Computed values

formula  symmetry  system  method  result  experiment
GaSc₂YO  P4/mmm  -  r²SCAN  average Bader volume of Y 16.3 Å³; average Bader volume of Sc 13.1 Å³; average Bader volume of Ga 34.6 Å³; average Bader volume of O 12.0 Å³  -
SnMnPd₂  Fm3̄m  119Sn Mössbauer spectrum  r²SCAN  tin isomer shift referenced to SnO₂ or CaSnO₃ 1.38 mm/s; Sn quadrupole splitting 0.00 mm/s  -
KGe₃AsP₂  Pmc2₁  -  r2SCAN+rVV10  atomic volume 25.5 Å^3/atom  -
Rb2Cu2PaSe4  C2/m  -  r2SCAN+rVV10  electron band mass 1.90 m0  -
CaIr2Ga2  I4/mmm  -  r²SCAN  shortest Ir–Ir distance 2.45 Å; Ir–Ga nearest-neighbor distance 2.52 Å; Ca–Ir nearest-neighbor distance 3.20 Å  -
Zn₂MnP₂O₈  P1̄  -  r2SCAN+U  C11 183 GPa; C12 79.1 GPa; C13 63.8 GPa; C22 108 GPa; C23 69.0 GPa; C33 137 GPa  -
Cr₂HgBaO₈  R3̄  -  r²SCAN  m* of holes parallel to the (001) plane 3.2 m0  -
RhCa₅  C2/m  -  r²SCAN  electric field gradient Vzz at Rh 4.33 ×10²¹ V/m²; (Vxx − Vyy)/Vzz at the Rh site 0.56  -
FeNbGe  P4/nmm  -  r²SCAN  mean Bader effective charge QB of Nb 0.93 e; mean Bader effective charge QB of Fe 0.16 e; mean Bader effective charge QB of Ge -1.09 e  -
MnF₂  P4₂/nmc  -  r2SCAN+U  Néel temperature 11 K; T_MFA 19 K; paramagnetic Curie–Weiss temperature -46 K; bandwidth of spin-wave excitations 2.5 meV; maximum spin-wave velocity 0.94 km/s  MnF2 (body-centred tetragonal, P42/mnm): Curie-Weiss temperature = -82 K; MnF2 (rutile, P42/mnm): Néel temperature = 67.5 K
FeSr₂AsO₆  Fm3̄m  -  r2SCAN+U  m*_DOS (electrons) 5.0 m0; 300 K effective density of conduction-band states NC 2.8e+20 cm^-3; splitting between the lowest CB and the next like-spin CB 0.13 eV; mh 1.6 m0; hole DOS effective mass 2.9 m0; NV (300 K) 1.3e+20 cm^-3  -
Be₂Pt₃Ce  P6/mmm  -  r²SCAN  N(EF) 0.41 per eV per atom  -
NaCaVCl6  P-31c  -  r2SCAN+U+rVV10  mean Bader effective charge QB of Na 0.89 e; mean Bader effective charge QB of Ca 1.60 e; mean Bader effective charge QB of V 1.80 e; mean Bader effective charge QB of Cl -0.71 e  -
Al₈PdY₂  P4/mmm  -  r²SCAN  ε1 at 633 nm 6.6; absorptive part ε2 of the complex permittivity for 633 nm light 26  -
GaNi₄Y₂Si₃  P4̄m2  -  r²SCAN  C11 243 GPa; C12 69.7 GPa; C13 115 GPa; C33 217 GPa; C44 84.0 GPa; C66 51.9 GPa  -
La6RhIrPt2  R3  -  r²SCAN  Ir 5d PDOS per atom integrated over occupied states 8.0; occupied Ir 5d band centre relative to EF -2.77 eV; Pt 5d PDOS per atom integrated over occupied states 8.9; occupied Pt 5d band centre relative to EF -3.81 eV  -
IrNiSrB₂  I4̄m2  -  r²SCAN  imaginary part of the interband dielectric function at 0.5 eV 24; imaginary part of the interband dielectric function at 0.75 eV 27; imaginary part of the interband dielectric function at 1 eV 18; imaginary part of the interband dielectric function at 1.25 eV 14; imaginary part of the interband dielectric function at 1.5 eV 15; imaginary part of the interband dielectric function at 2 eV 15  -
Ag₇Ca₂  Cmcm  -  r²SCAN  shortest Ag–Ag distance 2.73 Å; Ca–Ag nearest-neighbor distance 3.18 Å  -
Sn₄ZnRu  I4/mcm  -  r²SCAN  Sn 5p PDOS per atom integrated over occupied states 2.6; occupied Sn 5p band centre relative to EF -4.16 eV  -
Rb2NaLuCl6  Fm-3m  -  r2SCAN+rVV10  enthalpy of formation -2.46 eV atom⁻¹  -
AlK₃As₂  P1̄  -  r2SCAN+rVV10  electron band mass 0.27 m0  -
GaMg₄Ca  Pmma  -  r²SCAN  imaginary part of the interband dielectric function at 0.5 eV 35; imaginary part of the interband dielectric function at 0.75 eV 34; imaginary part of the interband dielectric function at 1 eV 43; imaginary part of the interband dielectric function at 1.25 eV 54; imaginary part of the interband dielectric function at 1.5 eV 47; imaginary part of the interband dielectric function at 2 eV 24  -
SnPd₂BaS₄  C2  -  r²SCAN  m*_DOS (electrons) 1.0 m0; 300 K effective density of conduction-band states NC 2.6e+19 cm^-3; gap to the next-higher conduction band 0.67 eV; mh 1.3 m0; hole DOS effective mass 2.4 m0; NV (300 K) 9.1e+19 cm^-3  -
SnRhAgS₃  Cmcm  -  r²SCAN  N(EF) 0.15 per eV per atom  -